First-principles data

ωB97M-V//PBE0-D3(BJ) predicts that the gas-phase reaction GaMe2(NEt2) → GaMe2(NHEt) + C2H4 (remark: not checked against measurements) has an enthalpy change of the reaction at 298 K of 73.4 kJ/mol, a reaction free energy at 298 K and 1 bar of 22 kJ/mol, a reaction free energy at 500 K and 1 bar of -14 kJ/mol and a reaction free energy at 700 K and 1 bar of -50 kJ/mol. r2SCAN+rVV10 predicts that a gain peak (mostly the O-H stretch of OH bonded to Si) in the infrared difference spectrum (after less before, reacting groups only, field normal to the surface, 20 cm-1 line width) of the step O-H* + O-SiMe2(NMe2)* → (O)2SiMe2* + HNMe2 (earlier: SiMe2(NMe2)2 binds at O-H and loses NMe2 as HNMe2) on a-SiO₂ (4.1 OH/nm²) (cell area 1.5 nm²) (remark: such values missed their lab check in r2SCAN+rVV10; one small patch, and a learned potential made the glass; the product may have lower forms) has a harmonic frequency of 3841 cm^-1. optB86b-vdW gives the 2D heterojunction of monolayer GaSe and polar α-In₂Se₃-structured monolayer Ga₂Se₃ (cells: 1×1 on 1×1, polar layer: strained to match, dipole toward GaSe, fourfold side at the interface) (remark: not checked against measurements) a valence band offset (GaSe VBM minus polar-layer VBM) of -0.831 eV and a top of the GaSe valence band referred to the vacuum level under the polar layer of -6.912 eV. rev-vdW-DF2//r2SCAN+rVV10 gives the reaction AsH3(g) → AsH2* + H* (dissociative adsorption) at two bonded surface atoms (bare Ge and bare Ge) on H-terminated Ge(110) except at the reaction site (1.36 nm² surface cell) (remark: r2SCAN+rVV10 missed its lab check on barriers) an activation energy from the adsorbed state of 0.70 eV, a TS energy vs. separated reactants of 0.23 eV and an activation energy for the back reaction of 1.63 eV. DFT-HSE06 predicts that interstitial H near the interface of SiO2 on Si0.75Ge0.25(001) strained to Si (3.9 Å into the Si0.75Ge0.25 from interface 2, bonded to 2 Si at charge +1, bonded to 1 Si at charge -1) (remark: one site in one model) has a M_tot (spin) for charge state 0 of 1 μ_B, a d_min of the H atom (bond to Si, q = 0) of 1.601 Å, an IAO atomic charge of H for the defect in charge state 0 of -0.11 e and a maximum Hirshfeld spin moment on a single atom (Si), charge state 0 of 0.29 μ_B. HSE06 on r2SCAN+rVV10 geometries gives polar Pca2₁ Hf₀.₅Zr₀.₅O₂ containing Ca on 3.12% of cation sites together with compensating O-site vacancies on 1.56% of O sites ((001) epitaxial film, biaxial strain of +3%, alloy modelled by one Zr₁₆Hf₁₅CaO₆₃ SQS, spatially uniform switching where the spacer layers turn polar and the polar layers turn into spacers) a calculated band-gap energy (at the transition state) of 5.1 eV. optB88-vdW//rev-vdW-DF2 gives CHOH* dissociation to HCO* + H* on the CoSi₂(110) surface exposing both Co and Si (remark: the same calculation in rev-vdW-DF2 missed its lab check) a barrier height from the adsorbed reactant to the transition state of 0.60 eV. RPBE//rev-vdW-DF2 gives the reaction CH3N* → CH3* + N* on Al/Ni-terminated NiAl(110) a barrier height from the adsorbed reactant to the transition state of 2.02 eV. RPBE on r2SCAN geometries gives the coherent twin boundary on (112) in W (Im-3m) (under 3% tensile strain along the plane's normal, counting the work against that constant stress) (remark: not checked against measurements) a fault energy per unit area of 556 mJ/m². DFT-HSE06 gives C substituting for N next to a H interstitial defect (C_{N}–Hᵢ) in sinoite (Si₂N₂O) (charge -1, spin 1/2, about C1 symmetry, nucleus: H with 1 C at 1.76 Å and 1 Si at 1.80 Å, part of the defect and with the most spin) (remark: this charge is never the stable one) a smallest-magnitude principal value of the ¹H hyperfine tensor of 549 MHz, a median-magnitude eigenvalue of A(¹H) of 553 MHz and a ¹H HFC Azz (principal value of largest magnitude) of 589 MHz. rev-vdW-DF2 on r2SCAN+rVV10 geometries gives the reaction Y-O + H2O → Y-OH + H-O of one molecule with one Y-O bond in amorphous Y2Si2O7 (at one 2.26 Å bond picked for a low product, with the attacked Y bonded to 8 O, and the leaving O to 1 Si and 2 Y at angles of 98° and 141° to the bond) (remark: not checked against measurements; a learned potential made the glass; other bonds change too; the search is unsure in glasses with a metal) a ΔE(free molecule + empty glass → pre-reaction complex) of -1.52 eV. PBEsol ΔSCF on r2SCAN+rVV10 geometries predicts that an F atom (in F5W; bonded to W; F-W 1.92 Å) of the adsorbed product of the step N-H* + WF6 → N-WF5* + HF on β-Si3N4(0001) with 6.0 NH2 and 6.0 NH per nm² (coverage 0.67 per nm²) (remark: not checked against measurements; the product may have lower forms; less sure, as electrons probably drifted into a level that the hole pulls down) has a F 1s core-level shift with respect to W-bound F in gaseous WF₆ of -6.05 eV.